Relaxed structures from a DFT study of Pd at the Σ7 (321)[-111] symmetric tilt grain boundary in fcc Cu

They can include metastable forms and reference structures, such as a clean host or a free molecule. Learned potentials proposed many of the starting structures, and made any amorphous part.

A periodic cell (Cu199Pd), relaxed in r2SCAN with the first 32 atoms held:
200
Lattice="8.2576 -3.8621 0 8.2576 7.7243 0 0 0 24.3917" pbc="T T T"
Cu 5.228 -0.902 0.662
Cu 3.164 2.96 0.662
Cu 9.357 2.96 0.662
Cu 7.293 6.822 0.662
Cu 3.298 0.558 1.048
Cu 9.491 0.558 1.048
Cu 7.427 4.42 1.048
Cu 13.62 4.42 1.048
Cu 9.492 -2.159 1.667
Cu 7.427 1.703 1.667
Cu 13.621 1.704 1.667
Cu 11.556 5.566 1.667
Cu 7.43 -0.774 1.836
Cu 5.365 3.088 1.836
Cu 11.559 3.088 1.836
Cu 9.494 6.95 1.836
Cu 4.968 -0.919 22.712
Cu 11.162 -0.919 22.712
Cu 9.097 2.943 22.712
Cu 15.29 2.943 22.712
Cu 6.919 -2.384 23.582
Cu 4.854 1.478 23.582
Cu 11.048 1.478 23.582
Cu 8.983 5.34 23.582
Cu 0.879 0.191 23.867
Cu 7.073 0.191 23.867
Cu 5.008 4.053 23.867
Cu 11.202 4.053 23.867
Cu 2.865 -1.233 23.986
Cu 9.059 -1.233 23.986
Cu 6.994 2.629 23.986
Cu 13.188 2.629 23.986
Cu 7.427 -3.176 2.497
Cu 5.363 0.686 2.497
Cu 11.556 0.686 2.498
Cu 9.491 4.549 2.495
Cu 5.38 -1.775 3.005
Cu 3.315 2.087 3.006
Cu 9.508 2.087 3.004
Cu 7.444 5.949 3.005
Cu 3.279 -0.406 3.413
Cu 9.472 -0.407 3.413
Cu 7.406 3.454 3.411
Cu 13.6 3.455 3.413
Cu 1.227 0.927 3.949
Cu 7.42 0.927 3.947
Cu 5.355 4.788 3.948
Cu 11.548 4.79 3.947
Cu 7.428 -1.521 4.375
Cu 5.362 2.34 4.377
Cu 11.555 2.341 4.375
Cu 9.491 6.204 4.377
Cu 5.344 -0.131 4.885
Cu 11.537 -0.132 4.887
Cu 9.471 3.732 4.88
Cu 15.666 3.73 4.885
Cu 3.285 1.244 5.369
Cu 9.478 1.241 5.364
Cu 7.413 5.102 5.364
Cu 13.607 5.106 5.363
Cu 3.278 -1.238 5.811
Cu 9.473 -1.241 5.812
Cu 7.405 2.619 5.809
Cu 13.599 2.62 5.808
Cu 1.217 0.129 6.317
Cu 7.409 0.127 6.313
Cu 5.343 3.987 6.314
Cu 11.536 3.991 6.308
Cu 7.401 -2.339 6.793
Cu 5.334 1.522 6.801
Cu 11.527 1.523 6.798
Cu 9.463 5.388 6.796
Cu 9.465 2.922 7.244
Cu 5.338 -0.941 7.259
Cu 3.274 2.921 7.264
Cu 7.402 6.777 7.253
Cu 7.399 4.27 7.75
Cu 13.593 4.275 7.739
Cu 3.275 0.417 7.756
Cu 9.467 0.412 7.752
Cu 9.458 -2.066 8.189
Cu 7.387 1.787 8.184
Cu 13.585 1.787 8.181
Cu 11.52 5.656 8.18
Cu 7.401 -0.699 8.709
Cu 5.334 3.161 8.718
Cu 11.529 3.168 8.704
Cu 9.464 7.031 8.717
Cu 7.37 -3.146 9.22
Cu 11.497 0.738 9.249
Cu 9.431 4.598 9.231
Cu 5.306 0.729 9.257
Cu 5.335 -1.743 9.588
Cu 3.274 2.13 9.599
Cu 9.463 2.14 9.557
Cu 7.403 5.981 9.587
Cu 3.255 -0.465 10.13
Cu 9.452 -0.456 10.15
Cu 7.388 3.388 10.133
Cu 13.581 3.393 10.109
Cu 7.384 0.949 10.522
Cu 1.173 0.966 10.519
Cu 5.313 4.812 10.518
Cu 11.493 4.818 10.508
Cu 7.418 -1.489 11.249
Cu 5.434 2.415 11.411
Cu 11.669 2.443 11.421
Cu 9.563 6.287 11.392
Cu 5.266 -0.164 11.686
Cu 11.482 -0.142 11.673
Cu 9.511 1.356 11.739
Cu 9.419 3.746 11.657
Cu 15.575 3.699 11.665
Cu 3.272 1.266 11.784
Cu 7.416 5.129 11.776
Cu 13.572 5.11 11.776
Cu 0.989 0.731 12.862
Cu 7.112 0.944 12.862
Cu 11.301 4.728 12.868
Cu 5.104 4.761 12.867
Pd 9.098 -0.64 13.076
Cu 2.978 -0.592 13.226
Cu 7.071 3.328 13.247
Cu 13.276 3.307 13.256
Cu 5.011 -1.741 13.886
Cu 2.949 2.102 13.898
Cu 9.117 2.131 13.871
Cu 7.072 6.007 13.879
Cu 7.069 -3.11 14.065
Cu 4.985 0.734 14.086
Cu 11.184 0.734 14.071
Cu 9.123 4.601 14.068
Cu 7.054 -0.688 14.707
Cu 11.189 3.147 14.702
Cu 4.998 3.159 14.698
Cu 9.138 6.994 14.739
Cu 9.102 -2.12 15.212
Cu 7.037 1.775 15.213
Cu 13.23 1.761 15.21
Cu 11.174 5.614 15.212
Cu 2.94 0.378 15.635
Cu 9.132 0.384 15.612
Cu 13.264 4.249 15.631
Cu 7.069 4.261 15.627
Cu 4.993 -0.941 16.162
Cu 11.181 -0.942 16.158
Cu 9.118 2.92 16.152
Cu 15.312 2.923 16.162
Cu 7.045 -2.345 16.583
Cu 4.978 1.516 16.587
Cu 11.171 1.51 16.585
Cu 9.11 5.368 16.6
Cu 0.862 0.126 17.105
Cu 7.056 0.132 17.093
Cu 4.991 3.988 17.092
Cu 11.186 3.983 17.094
Cu 2.919 -1.25 17.578
Cu 9.112 -1.244 17.571
Cu 7.048 2.619 17.575
Cu 13.24 2.614 17.576
Cu 2.921 1.24 18.021
Cu 9.114 1.239 18.013
Cu 7.048 5.102 18.023
Cu 13.243 5.1 18.021
Cu 4.978 -0.122 18.52
Cu 11.173 -0.124 18.518
Cu 9.108 3.736 18.521
Cu 15.3 3.74 18.521
Cu 7.049 -1.514 19.002
Cu 4.985 2.347 19.005
Cu 11.177 2.344 19.004
Cu 9.112 6.208 19.009
Cu 9.107 -2.908 19.47
Cu 7.043 0.953 19.467
Cu 13.235 0.95 19.468
Cu 11.17 4.811 19.468
Cu 2.907 -0.401 19.958
Cu 9.103 -0.401 19.956
Cu 7.039 3.461 19.959
Cu 13.23 3.46 19.958
Cu 4.979 -1.774 20.386
Cu 2.916 2.089 20.387
Cu 9.109 2.087 20.386
Cu 7.043 5.951 20.389
Cu 7.031 -3.142 20.913
Cu 4.967 0.72 20.913
Cu 11.16 0.719 20.912
Cu 9.095 4.582 20.915
Cu 7.055 -0.707 21.45
Cu 4.991 3.154 21.453
Cu 11.183 3.154 21.453
Cu 9.119 7.017 21.454
Cu 9.084 -2.098 21.797
Cu 7.02 1.762 21.797
Cu 13.212 1.762 21.798
Cu 11.148 5.625 21.797
Cu 2.905 0.498 22.33
Cu 9.098 0.498 22.33
Cu 7.033 4.36 22.331
Cu 13.227 4.36 22.33

A periodic cell (Cu199Pd), relaxed in r2SCAN with the first 32 atoms held:
200
Lattice="8.2576 -3.8621 0 8.2576 7.7243 0 0 0 24.3917" pbc="T T T"
Cu 5.228 -0.902 0.662
Cu 3.164 2.96 0.662
Cu 9.357 2.96 0.662
Cu 7.293 6.822 0.662
Cu 3.298 0.558 1.048
Cu 9.491 0.558 1.048
Cu 7.427 4.42 1.048
Cu 13.62 4.42 1.048
Cu 9.492 -2.159 1.667
Cu 7.427 1.703 1.667
Cu 13.621 1.704 1.667
Cu 11.556 5.566 1.667
Cu 7.43 -0.774 1.836
Cu 5.365 3.088 1.836
Cu 11.559 3.088 1.836
Cu 9.494 6.95 1.836
Cu 4.968 -0.919 22.712
Cu 11.162 -0.919 22.712
Cu 9.097 2.943 22.712
Cu 15.29 2.943 22.712
Cu 6.919 -2.384 23.582
Cu 4.854 1.478 23.582
Cu 11.048 1.478 23.582
Cu 8.983 5.34 23.582
Cu 0.879 0.191 23.867
Cu 7.073 0.191 23.867
Cu 5.008 4.053 23.867
Cu 11.202 4.053 23.867
Cu 2.865 -1.233 23.986
Cu 9.059 -1.233 23.986
Cu 6.994 2.629 23.986
Cu 13.188 2.629 23.986
Cu 7.431 -3.18 2.498
Cu 5.366 0.683 2.498
Cu 11.559 0.682 2.498
Cu 9.495 4.545 2.499
Cu 5.385 -1.781 3.006
Cu 3.32 2.081 3.006
Cu 9.514 2.082 3.006
Cu 7.449 5.943 3.006
Cu 3.286 -0.413 3.414
Cu 9.479 -0.414 3.414
Cu 7.415 3.448 3.414
Cu 13.608 3.449 3.413
Cu 1.235 0.918 3.947
Cu 7.429 0.918 3.947
Cu 5.364 4.779 3.946
Cu 11.557 4.78 3.947
Cu 7.438 -1.532 4.377
Cu 5.373 2.329 4.378
Cu 11.566 2.33 4.377
Cu 9.502 6.192 4.379
Cu 5.357 -0.144 4.887
Cu 11.549 -0.144 4.887
Cu 9.485 3.718 4.888
Cu 15.678 3.718 4.886
Cu 3.299 1.229 5.368
Cu 9.491 1.229 5.366
Cu 7.427 5.09 5.366
Cu 13.62 5.092 5.365
Cu 3.294 -1.256 5.811
Cu 9.488 -1.256 5.811
Cu 7.422 2.605 5.812
Cu 13.616 2.606 5.809
Cu 1.233 0.111 6.315
Cu 7.426 0.11 6.313
Cu 5.361 3.971 6.313
Cu 11.553 3.972 6.312
Cu 7.419 -2.358 6.795
Cu 5.354 1.503 6.799
Cu 11.546 1.504 6.796
Cu 9.482 5.366 6.798
Cu 5.358 -0.963 7.261
Cu 3.293 2.899 7.262
Cu 9.485 2.898 7.261
Cu 7.423 6.76 7.258
Cu 13.616 4.255 7.746
Cu 3.297 0.393 7.753
Cu 9.488 0.392 7.752
Cu 7.422 4.253 7.75
Cu 9.482 -2.092 8.183
Cu 7.415 1.766 8.185
Cu 13.607 1.768 8.178
Cu 11.545 5.631 8.183
Cu 7.426 -0.724 8.709
Cu 5.359 3.136 8.71
Cu 11.551 3.139 8.709
Cu 9.492 7.001 8.712
Cu 7.398 -3.163 9.232
Cu 5.337 0.702 9.247
Cu 11.526 0.703 9.241
Cu 9.459 4.565 9.239
Cu 5.368 -1.766 9.594
Cu 3.305 2.093 9.599
Cu 9.495 2.096 9.596
Cu 7.431 5.959 9.589
Cu 3.289 -0.491 10.133
Cu 9.479 -0.495 10.137
Cu 7.41 3.364 10.129
Cu 13.603 3.369 10.12
Cu 1.215 0.927 10.51
Cu 7.415 0.921 10.52
Cu 5.348 4.787 10.505
Cu 11.532 4.79 10.51
Cu 7.495 -1.497 11.325
Cu 5.456 2.382 11.377
Cu 11.654 2.392 11.378
Cu 9.582 6.254 11.37
Cu 5.31 -0.184 11.675
Cu 11.509 -0.188 11.651
Cu 9.43 3.683 11.651
Cu 15.608 3.674 11.656
Cu 3.312 1.239 11.8
Cu 9.523 1.244 11.792
Cu 7.447 5.107 11.783
Cu 13.621 5.099 11.788
Cu 0.951 0.852 12.845
Cu 13.346 0.921 12.842
Cu 7.16 0.921 12.862
Cu 11.267 4.756 12.854
Cu 9.053 -0.621 13.129
Cu 2.883 -0.569 13.236
Cu 6.995 3.323 13.228
Cu 13.198 3.311 13.246
Cu 9.081 2.255 13.813
Cu 4.931 -1.706 13.861
Cu 2.863 2.184 13.864
Cu 7.01 6.038 13.855
Cu 7.002 -3.086 14.019
Cu 4.931 0.788 14.016
Cu 11.152 0.816 13.958
Cu 9.073 4.678 14.014
Cu 6.97 -0.691 14.666
Cu 4.933 3.197 14.685
Cu 11.145 3.192 14.712
Cu 9.075 7.042 14.708
Cu 9.046 -2.114 15.178
Cu 6.961 1.813 15.186
Cu 13.188 1.789 15.2
Cu 11.118 5.645 15.208
Cu 2.901 0.416 15.605
Pd 9.102 0.42 15.554
Cu 7.029 4.293 15.604
Cu 13.224 4.283 15.617
Cu 4.945 -0.916 16.145
Cu 9.083 2.979 16.144
Cu 15.273 2.954 16.144
Cu 11.177 -0.938 16.163
Cu 7.008 -2.32 16.572
Cu 4.945 1.534 16.575
Cu 11.171 1.549 16.599
Cu 9.071 5.404 16.584
Cu 0.832 0.147 17.09
Cu 7.007 0.148 17.091
Cu 4.973 4.01 17.086
Cu 11.158 4.015 17.096
Cu 2.89 -1.224 17.569
Cu 9.083 -1.243 17.58
Cu 7.024 2.638 17.56
Cu 13.22 2.641 17.57
Cu 2.898 1.252 18.018
Cu 9.091 1.267 18.028
Cu 7.027 5.122 18.011
Cu 13.22 5.124 18.014
Cu 4.955 -0.108 18.515
Cu 11.15 -0.108 18.515
Cu 9.085 3.759 18.517
Cu 15.28 3.758 18.513
Cu 7.028 -1.501 19
Cu 4.965 2.361 18.996
Cu 11.16 2.364 19.008
Cu 9.093 6.225 19.003
Cu 9.089 -2.898 19.467
Cu 7.023 0.967 19.461
Cu 13.217 0.966 19.461
Cu 11.154 4.83 19.466
Cu 7.022 3.473 19.95
Cu 2.894 -0.39 19.956
Cu 9.087 -0.388 19.955
Cu 13.217 3.475 19.954
Cu 4.966 -1.764 20.386
Cu 2.902 2.099 20.384
Cu 9.095 2.099 20.387
Cu 7.03 5.96 20.382
Cu 7.02 -3.134 20.913
Cu 4.956 0.729 20.912
Cu 11.149 0.727 20.912
Cu 9.085 4.59 20.913
Cu 7.047 -0.699 21.446
Cu 4.983 3.162 21.446
Cu 9.111 7.024 21.449
Cu 11.177 3.162 21.45
Cu 9.077 -2.093 21.796
Cu 7.012 1.769 21.795
Cu 13.206 1.768 21.795
Cu 11.141 5.63 21.797
Cu 2.899 0.501 22.33
Cu 9.093 0.501 22.331
Cu 7.029 4.362 22.328
Cu 13.222 4.363 22.33

A periodic cell (Cu199Pd), relaxed in r2SCAN with the first 32 atoms held:
200
Lattice="8.2576 -3.8621 0 8.2576 7.7243 0 0 0 24.3917" pbc="T T T"
Cu 5.228 -0.902 0.662
Cu 3.164 2.96 0.662
Cu 9.357 2.96 0.662
Cu 7.293 6.822 0.662
Cu 3.298 0.558 1.048
Cu 9.491 0.558 1.048
Cu 7.427 4.42 1.048
Cu 13.62 4.42 1.048
Cu 9.492 -2.159 1.667
Cu 7.427 1.703 1.667
Cu 13.621 1.704 1.667
Cu 11.556 5.566 1.667
Cu 7.43 -0.774 1.836
Cu 5.365 3.088 1.836
Cu 11.559 3.088 1.836
Cu 9.494 6.95 1.836
Cu 4.968 -0.919 22.712
Cu 11.162 -0.919 22.712
Cu 9.097 2.943 22.712
Cu 15.29 2.943 22.712
Cu 6.919 -2.384 23.582
Cu 4.854 1.478 23.582
Cu 11.048 1.478 23.582
Cu 8.983 5.34 23.582
Cu 0.879 0.191 23.867
Cu 7.073 0.191 23.867
Cu 5.008 4.053 23.867
Cu 11.202 4.053 23.867
Cu 2.865 -1.233 23.986
Cu 9.059 -1.233 23.986
Cu 6.994 2.629 23.986
Cu 13.188 2.629 23.986
Cu 7.431 -3.18 2.495
Cu 5.367 0.683 2.495
Cu 11.562 0.683 2.498
Cu 9.496 4.546 2.493
Cu 5.387 -1.781 3.003
Cu 3.323 2.082 3.005
Cu 9.517 2.082 3.001
Cu 7.451 5.943 3.005
Cu 3.29 -0.412 3.411
Cu 9.484 -0.413 3.41
Cu 7.418 3.45 3.41
Cu 13.612 3.448 3.413
Cu 1.239 0.917 3.942
Cu 7.433 0.918 3.942
Cu 5.37 4.781 3.947
Cu 11.562 4.78 3.943
Cu 7.442 -1.532 4.371
Cu 5.378 2.332 4.374
Cu 11.572 2.331 4.376
Cu 9.507 6.192 4.37
Cu 5.361 -0.142 4.88
Cu 11.557 -0.142 4.887
Cu 9.492 3.722 4.876
Cu 15.684 3.717 4.882
Cu 3.304 1.231 5.362
Cu 9.5 1.23 5.354
Cu 7.436 5.092 5.367
Cu 13.628 5.092 5.36
Cu 3.302 -1.255 5.803
Cu 9.496 -1.257 5.802
Cu 7.429 2.608 5.803
Cu 13.625 2.606 5.811
Cu 1.24 0.107 6.303
Cu 7.432 0.111 6.301
Cu 5.372 3.973 6.314
Cu 11.566 3.975 6.308
Cu 7.428 -2.36 6.787
Cu 5.36 1.507 6.79
Cu 11.559 1.507 6.798
Cu 9.495 5.37 6.79
Cu 9.497 2.907 7.233
Cu 5.367 -0.963 7.251
Cu 3.306 2.903 7.263
Cu 7.434 6.761 7.261
Cu 3.306 0.394 7.739
Cu 9.498 0.394 7.725
Cu 13.632 4.259 7.742
Cu 7.437 4.253 7.753
Cu 9.495 -2.103 8.165
Cu 7.417 1.769 8.17
Cu 13.622 1.768 8.183
Cu 11.562 5.635 8.175
Cu 7.434 -0.725 8.689
Cu 5.373 3.141 8.716
Cu 11.57 3.147 8.708
Cu 9.504 7.005 8.703
Cu 7.422 -3.154 9.236
Cu 5.34 0.699 9.227
Cu 11.538 0.713 9.249
Cu 9.483 4.577 9.227
Cu 9.491 2.115 9.525
Cu 5.389 -1.762 9.593
Cu 3.322 2.091 9.594
Cu 7.454 5.959 9.597
Cu 3.301 -0.487 10.113
Cu 9.494 -0.52 10.063
Cu 7.437 3.364 10.136
Cu 13.644 3.382 10.104
Cu 1.234 0.924 10.512
Cu 7.391 0.91 10.496
Cu 5.375 4.789 10.516
Cu 11.563 4.807 10.509
Cu 7.547 -1.475 11.377
Cu 5.48 2.37 11.374
Cu 11.743 2.432 11.37
Cu 9.608 6.269 11.384
Cu 9.477 3.746 11.636
Cu 5.314 -0.201 11.665
Cu 11.58 -0.213 11.654
Cu 15.644 3.677 11.666
Cu 3.334 1.221 11.793
Pd 9.547 1.239 11.814
Cu 7.465 5.105 11.797
Cu 13.662 5.092 11.789
Cu 0.974 0.88 12.859
Cu 7.137 0.892 12.871
Cu 13.357 0.923 12.867
Cu 11.308 4.767 12.86
Cu 7.02 3.301 13.234
Cu 2.902 -0.562 13.255
Cu 9.036 -0.615 13.327
Cu 13.235 3.322 13.271
Cu 4.969 -1.704 13.867
Cu 2.888 2.153 13.865
Cu 7.031 6.029 13.87
Cu 7.036 -3.077 14.038
Cu 4.949 0.772 14.038
Cu 9.057 2.187 13.957
Cu 9.093 4.648 14.023
Cu 11.141 0.763 14.051
Cu 7.003 -0.677 14.734
Cu 4.951 3.182 14.692
Cu 11.15 3.18 14.705
Cu 9.089 7.039 14.71
Cu 9.065 -2.101 15.237
Cu 6.981 1.784 15.221
Cu 13.195 1.781 15.212
Cu 11.133 5.639 15.21
Cu 2.906 0.411 15.621
Cu 9.091 0.409 15.648
Cu 7.04 4.274 15.608
Cu 13.232 4.278 15.623
Cu 11.148 -0.919 16.15
Cu 4.949 -0.92 16.157
Cu 15.279 2.945 16.152
Cu 9.084 2.954 16.194
Cu 7.008 -2.332 16.594
Cu 4.94 1.533 16.584
Cu 11.14 1.532 16.585
Cu 9.078 5.395 16.584
Cu 0.833 0.137 17.104
Cu 7.021 0.146 17.106
Cu 4.965 4.005 17.087
Cu 11.16 4.007 17.096
Cu 2.89 -1.23 17.574
Cu 9.084 -1.231 17.583
Cu 7.016 2.636 17.579
Cu 13.214 2.633 17.572
Cu 2.893 1.256 18.018
Cu 9.088 1.256 18.03
Cu 7.026 5.118 18.012
Cu 13.217 5.118 18.021
Cu 4.953 -0.109 18.521
Cu 11.15 -0.109 18.516
Cu 9.085 3.759 18.533
Cu 15.276 3.751 18.521
Cu 7.027 -1.503 19.009
Cu 4.962 2.36 19.003
Cu 11.157 2.36 19.005
Cu 9.092 6.221 19.009
Cu 9.086 -2.9 19.47
Cu 7.022 0.965 19.472
Cu 13.218 0.964 19.463
Cu 11.153 4.827 19.47
Cu 2.892 -0.39 19.957
Cu 9.086 -0.39 19.96
Cu 7.021 3.473 19.959
Cu 13.215 3.471 19.957
Cu 4.965 -1.765 20.388
Cu 2.9 2.097 20.386
Cu 9.094 2.097 20.391
Cu 7.029 5.958 20.387
Cu 7.018 -3.136 20.916
Cu 4.954 0.728 20.915
Cu 11.149 0.727 20.913
Cu 9.084 4.591 20.921
Cu 4.982 3.162 21.448
Cu 7.047 -0.701 21.452
Cu 11.176 3.161 21.45
Cu 9.111 7.024 21.452
Cu 9.076 -2.095 21.798
Cu 7.011 1.768 21.799
Cu 13.204 1.767 21.797
Cu 11.141 5.63 21.798
Cu 2.899 0.501 22.332
Cu 9.093 0.501 22.333
Cu 7.027 4.363 22.333
Cu 13.221 4.362 22.332

A slab (Cu199Pd), relaxed in r2SCAN with the first 32 atoms held:
200
Lattice="8.2576 -3.8621 0 8.2576 7.7243 0 0 0 36.37" pbc="T T F"
Cu 4.974 -0.899 16.291
Cu 11.168 -0.899 16.291
Cu 9.103 2.963 16.291
Cu 15.297 2.963 16.291
Cu 6.921 -2.365 17.173
Cu 4.856 1.497 17.173
Cu 11.05 1.497 17.173
Cu 8.985 5.359 17.173
Cu 0.884 0.216 17.443
Cu 7.078 0.216 17.443
Cu 5.014 4.078 17.443
Cu 11.207 4.078 17.443
Cu 2.869 -1.207 17.562
Cu 9.063 -1.207 17.562
Cu 6.998 2.655 17.562
Cu 13.192 2.655 17.562
Cu 5.237 -0.889 18.631
Cu 11.431 -0.889 18.631
Cu 9.366 2.973 18.631
Cu 15.559 2.973 18.631
Cu 3.312 0.571 19.028
Cu 9.506 0.571 19.028
Cu 7.441 4.433 19.028
Cu 13.635 4.433 19.028
Cu 9.502 -2.153 19.629
Cu 7.438 1.709 19.629
Cu 13.631 1.709 19.629
Cu 11.566 5.571 19.629
Cu 7.442 -0.772 19.793
Cu 5.377 3.09 19.793
Cu 11.571 3.09 19.793
Cu 9.506 6.952 19.793
Cu 9.113 -2.841 6.508
Cu 7.048 1.021 6.509
Cu 13.241 1.021 6.509
Cu 11.177 4.883 6.508
Cu 2.887 -0.374 6.901
Cu 9.08 -0.374 6.901
Cu 7.015 3.488 6.901
Cu 13.209 3.488 6.901
Cu 4.951 -1.746 7.31
Cu 2.887 2.117 7.31
Cu 9.08 2.116 7.311
Cu 7.016 5.979 7.311
Cu 7.004 -3.139 7.754
Cu 4.94 0.723 7.754
Cu 11.133 0.723 7.754
Cu 9.069 4.585 7.755
Cu 6.991 -0.691 8.222
Cu 4.926 3.172 8.222
Cu 11.12 3.172 8.222
Cu 9.056 7.034 8.222
Cu 9.061 -2.032 8.763
Cu 6.997 1.83 8.763
Cu 13.19 1.83 8.763
Cu 11.126 5.693 8.763
Cu 2.886 0.459 9.226
Cu 9.08 0.459 9.226
Cu 7.015 4.322 9.226
Cu 13.209 4.322 9.226
Cu 4.956 -0.92 9.695
Cu 11.15 -0.92 9.695
Cu 9.085 2.943 9.695
Cu 15.278 2.943 9.695
Cu 7.017 -2.303 10.172
Cu 4.953 1.559 10.172
Cu 11.146 1.559 10.172
Cu 9.082 5.421 10.172
Cu 0.828 0.166 10.642
Cu 7.022 0.165 10.642
Cu 4.957 4.028 10.642
Cu 11.15 4.028 10.642
Cu 2.896 -1.209 11.13
Cu 9.089 -1.209 11.13
Cu 7.025 2.653 11.13
Cu 13.218 2.653 11.13
Cu 2.896 1.278 11.598
Cu 9.09 1.278 11.598
Cu 7.025 5.14 11.598
Cu 13.218 5.139 11.598
Cu 4.96 -0.094 12.08
Cu 11.153 -0.094 12.08
Cu 9.089 3.768 12.08
Cu 15.282 3.768 12.08
Cu 7.032 -1.478 12.573
Cu 4.967 2.384 12.573
Cu 11.161 2.384 12.573
Cu 9.096 6.246 12.573
Cu 9.091 -2.877 13.033
Cu 7.026 0.985 13.033
Cu 13.219 0.985 13.033
Cu 11.155 4.847 13.033
Cu 2.896 -0.373 13.523
Cu 9.09 -0.373 13.523
Cu 7.025 3.489 13.523
Cu 13.218 3.489 13.523
Cu 4.97 -1.743 13.963
Cu 2.906 2.119 13.963
Cu 9.099 2.119 13.963
Cu 7.035 5.981 13.963
Cu 7.026 -3.118 14.481
Cu 4.962 0.744 14.481
Cu 11.155 0.744 14.481
Cu 9.09 4.606 14.481
Cu 7.052 -0.683 15.02
Cu 4.987 3.179 15.02
Cu 11.181 3.179 15.02
Cu 9.116 7.041 15.02
Cu 9.081 -2.076 15.371
Cu 7.017 1.786 15.37
Cu 13.21 1.785 15.37
Cu 11.146 5.648 15.37
Cu 2.907 0.519 15.898
Cu 9.1 0.519 15.897
Cu 7.036 4.381 15.897
Cu 13.229 4.381 15.898
Cu 7.445 -3.175 20.479
Cu 5.38 0.687 20.478
Cu 11.573 0.686 20.478
Cu 9.508 4.549 20.478
Cu 5.398 -1.773 20.98
Cu 3.333 2.088 20.98
Cu 9.525 2.089 20.979
Cu 7.461 5.951 20.98
Cu 3.299 -0.412 21.388
Cu 9.49 -0.412 21.388
Cu 7.425 3.451 21.388
Cu 13.621 3.451 21.389
Cu 1.25 0.926 21.916
Cu 7.442 0.925 21.917
Cu 5.377 4.788 21.915
Cu 11.572 4.789 21.916
Cu 7.452 -1.522 22.348
Cu 5.387 2.341 22.348
Cu 11.58 2.341 22.345
Cu 9.515 6.204 22.345
Cu 5.368 -0.141 22.868
Cu 11.56 -0.141 22.866
Cu 9.496 3.722 22.864
Cu 15.692 3.723 22.867
Cu 3.313 1.232 23.336
Cu 9.504 1.232 23.332
Cu 7.44 5.097 23.335
Cu 13.635 5.096 23.337
Cu 9.499 -1.251 23.792
Cu 3.307 -1.25 23.793
Cu 7.434 2.611 23.79
Cu 13.629 2.613 23.791
Cu 1.246 0.124 24.29
Cu 7.436 0.12 24.294
Cu 5.37 3.985 24.288
Cu 11.566 3.985 24.287
Cu 7.437 -2.349 24.768
Cu 5.371 1.509 24.765
Cu 11.566 1.512 24.757
Cu 9.503 5.375 24.759
Cu 3.303 2.885 25.247
Cu 9.498 2.885 25.242
Cu 7.435 6.754 25.249
Cu 5.37 -0.977 25.253
Cu 3.306 0.395 25.727
Cu 9.498 0.397 25.717
Cu 7.432 4.262 25.715
Cu 13.627 4.261 25.723
Cu 9.491 -2.079 26.194
Cu 7.426 1.788 26.186
Cu 13.623 1.79 26.188
Cu 11.562 5.648 26.193
Cu 7.432 -0.686 26.683
Cu 5.368 3.171 26.672
Cu 11.561 3.17 26.671
Cu 9.497 7.029 26.674
Cu 11.563 0.696 27.135
Cu 9.487 4.551 27.132
Cu 7.423 -3.176 27.152
Cu 5.362 0.69 27.15
Cu 5.34 -1.807 27.626
Cu 3.284 2.056 27.608
Cu 9.473 2.06 27.604
Cu 7.403 5.92 27.607
Cu 3.27 -0.466 28.149
Cu 9.503 -0.445 28.116
Cu 7.398 3.415 28.126
Cu 13.587 3.404 28.142
Cu 1.239 0.922 28.611
Cu 7.409 1 28.612
Cu 5.347 4.821 28.61
Cu 11.52 4.806 28.602
Cu 11.549 2.347 29.065
Cu 5.358 2.36 29.065
Cu 9.479 6.19 29.061
Pd 7.442 -1.503 29.18
Cu 5.317 -0.119 29.492
Cu 11.56 -0.136 29.47
Cu 9.477 3.7 29.466
Cu 15.66 3.67 29.49
Cu 9.517 1.228 29.864
Cu 3.315 1.268 29.869
Cu 7.451 5.083 29.868
Cu 13.566 5.073 29.895
